Compound & System & Functional & Remark & Enthalpy at 298 K relative to the separated reactants [kJ/mol] \\
\hline
pre-reaction complex of the gas-phase ligand exchange CoCl$_2$ + Zn(C$_2$H$_5$)$_2$ → Co(C$_2$H$_5$)Cl + Zn(C$_2$H$_5$)Cl & quartet & r2SCAN-D4//ωB97X-D3(BJ) & not checked against measurements & -46.0 \\
product complex of the gas-phase reaction Hf(CH3)2Cp2 + SiH(NH2)3 → HfH(CH3)2Cp + Si(NH2)3(cyclo[CHCHCHCHCH]) & singlet; second reactant: a molecular model of a hydride on nitride; surface modeled: silicon nitride & r2SCAN-D4//ωB97X-D3(BJ) & not checked against measurements & 78.9 \\
gas-phase product complex Hf(N(CH$_3$)$_2$)3(SiH$_3$)·SiH$_3$N(CH$_3$)$_2$ from the silylation Hf(N(CH$_3$)$_2$)4 + Si$_2$H$_6$ & singlet & PW6B95-D3(BJ)//ωB97X-D3(BJ) & not checked against measurements & -11.2 \\
an intermediate of the gas-phase ligand exchange RhF6 + Zn(C2H5)2 → Rh(C2H5)F5 + Zn(C2H5)F & quartet, whose only reacting bonds are the old Zn-C and the new Zn-F & r2SCAN-D4//ωB97X-D3(BJ) & not checked against measurements & -260.8 \\
an intermediate of the gas-phase ligand exchange Mo(CH3)3F3 + Al(CH3)3 → Mo(CH3)4F2 + Al(CH3)2F & singlet, with both the old and the new bonds & r2SCAN-D4//ωB97X-D3(BJ) & not checked against measurements & -82.0 \\
product complex of the gas-phase ligand exchange SiH2I2 + Al(N(CH3)2)3 → SiHI2N(CH3)2 + AlH(N(CH3)2)2 & singlet & ωB97M-V//ωB97X-D3(BJ) & not checked against measurements & -89.4 \\
reactant complex of the gas-phase ligand exchange TaCp(CO)4 + AlCl3 → TaCl(CO)4 + AlCpCl2 & singlet & ωB97M-V//ωB97X-D3(BJ) & not checked against measurements & -79.6 \\
reactant complex of the gas-phase protonolysis Cu(acac)2 + (CH3)2NNH2 → Cu(CH3N(CH3)NH)(acac) + Hacac & doublet; Hacac: acetylacetone (enol), acac: acetylacetonate & ωB97M-V//ωB97X-D3(BJ) & not checked against measurements & -59.9 \\
pre-reaction complex of the gas-phase ligand exchange Ir(CH$_3$)F$_5$ + Al(CH$_3$)$_3$ → Ir(CH$_3$)$_2$F$_4$ + Al(CH$_3$)$_2$F & quartet & r2SCAN-D4//ωB97X-D3(BJ) & not checked against measurements; strong spin-orbit coupling is left out & -226.3 \\
reactant complex of the gas-phase reaction CoCp(CO) + Si(OOH)(OSiH3)3 → CoH(OOSi(OSiH3)3)Cp(CO) & triplet; second reactant: a molecular model of a hydroperoxide; surface modeled: silica & ωB97M-V//ωB97X-D3(BJ) & not checked against measurements & -49.5 \\
pre-reaction complex of the gas-phase ligand exchange HfH(CH$_3$O)$_3$ + AlH$_3$ → HfH$_2$(CH$_3$O)$_2$ + AlH$_2$(CH$_3$O) & singlet & PBE0-D3(BJ)//ωB97X-D3(BJ) & not checked against measurements & -135.6 \\
reactant complex of the gas-phase protolysis Sc(N(CH$_3$)$_2$)3 + N$_2$H$_4$ → Sc(N(CH$_3$)$_2$)2(NH$_2$NH) + HN(CH$_3$)$_2$ & singlet & r2SCAN-D4//ωB97X-D3(BJ) & not checked against measurements & -115.2 \\
the reactant complex of the gas-phase ligand exchange MoH3Cl + AlH3 → MoH4 + AlH2Cl & triplet & PBE0-D3(BJ)//ωB97X-D3(BJ) & not checked against measurements & -177.2 \\
encounter complex in the gas-phase protolytic reaction of IrCl3 with N2H4 yielding Ir(NH2NH)Cl2 and HCl & triplet state & PW6B95-D3(BJ)//ωB97X-D3(BJ) & not checked against measurements; a run didn't converge; strong spin-orbit coupling is left out & -173.5 \\
reactant complex of the gas-phase abstraction TiCpCl3 + SiCl3 → TiCpCl2 + SiCl4 & doublet & r2SCAN-D4//ωB97X-D3(BJ) & not checked against measurements & -17.4 \\
post-reaction adduct of the vapor-phase protonolysis Sn(N(CH$_3$)$_2$)4 + HI → Sn(N(CH$_3$)$_2$)3I + HN(CH$_3$)$_2$ & singlet & ωB97M-V//ωB97X-D3(BJ) & not checked against measurements & -146.6 \\